First-principles data

- orthorhombic Li₂NiO₂: r2SCAN+U conduction-band effective mass 1.50 mₑ
- Sc2TaRh9 in P4/mmm: DFT-r2SCAN unscreened Drude plasma energy 5.21 eV, smallest eigenvalue of the unscreened plasma frequency tensor 5.03 eV, lowest plasmon excitation energy 9.80 eV, quasi-static Q_LSPR (−ε1/ε2) at 633 nm 0.49, solar absorptance αs (opaque) 33 %, visible light transmittance of a 10 nm film 19 %